Simulation summary

- tetragonal CdZnS<sub>2</sub> (I-42d): DFT (r2SCAN) highest thickness-shear piezoelectric coupling K² 2.0 %, highest e<sub>31</sub>,f under substrate clamping 0.25 C m⁻², energy harvesting figure of merit in the optimum orientation 0.79 GPa